Computed values

formula, system, theory, remark, result
non-crystalline InGaZnO4 formed by cooling at 3 kelvin per picosecond, "Ga atom (neighbours O at 1.81, 1.81 and 1.87 Å; nearest metal Zn at 2.82 Å; 1.55 Å from the defect) with the most spin in its sphere at an O vacancy (charge +1; the missing O was bonded to 2 In, 1 Ga and 1 Zn; nearest metals Ga at 1.5 Å, Zn at 2.0 Å, In at 2.1 Å, In at 2.6 Å and Zn at 3.3 Å)", HSE06 on r²SCAN geometries, a learned potential made the glass; this form is never the stable one in HSE06, s-projected atomic spin population (PAW sphere) 0.060 electrons; p contribution to the atom's net spin in its projector augmented-wave (PAW) sphere 0.081 electrons; local d spin magnetization in the PAW sphere 0.013 electrons
amorphous Ga-Zn oxide (Ga:Zn = 1:1), "O atom (neighbours Ga at 1.90 Å (which has 4 O), Zn at 1.95 Å (3 O), Zn at 2.03 Å (4 O), Zn at 2.14 Å (4 O); 3.86 Å from the defect) at an O vacancy holding one H (charge 0; as H on metal; the missing O was bonded to 2 Ga and 1 Zn; nearest metals Ga at 1.6 Å, Ga at 1.9 Å, Zn at 2.5 Å, Zn at 3.0 Å and Zn at 3.3 Å)", LAK on r²SCAN geometries, a learned potential made the glass; this form is never the stable one in HSE06, s-projected atomic spin population (PAW sphere) 0.003 electrons; p contribution to the atom's net spin in its projector augmented-wave (PAW) sphere 0.046 electrons
"In-Ga-Zn oxide (amorphous, 1:3:6 metal atomic ratio)", "O atom (neighbours Ga at 1.83 Å (which has 4 O), Zn at 1.93 Å (3 O), In at 2.07 Å (5 O); 3.49 Å from the defect) at an O vacancy holding one H (charge 0; as H on metal; the missing O was bonded to 1 In, 1 Ga and 2 Zn; nearest metals Zn at 1.7 Å, Zn at 1.9 Å, Ga at 2.2 Å, In at 2.3 Å and Zn at 2.8 Å)", r2SCAN, a learned potential made the glass; it may ionize in a larger cell; this form is never the stable one in HSE06, s-projected atomic spin population (PAW sphere) 0.003 electrons; p contribution to the atom's net spin in its projector augmented-wave (PAW) sphere 0.030 electrons
amorphous In-Zn-O with In:Zn = 1:2, "In atom (neighbours O at 2.11, 2.13, 2.13, 2.19, 2.19 and 2.52 Å; nearest metal Zn at 3.09 Å; 3.36 Å from the defect) at interstitial H (charge 0; as H on metal; nearest metals Zn at 1.7 Å, In at 2.4 Å, Zn at 2.8 Å, In at 2.9 Å and Zn at 3.1 Å)", r2SCAN, a learned potential made the glass; the structure isn't a minimum in HSE06; this form is never the stable one in HSE06, s-projected atomic spin population (PAW sphere) -0.001 electrons; p contribution to the atom's net spin in its projector augmented-wave (PAW) sphere -0.001 electrons; local d spin magnetization in the PAW sphere 0.001 electrons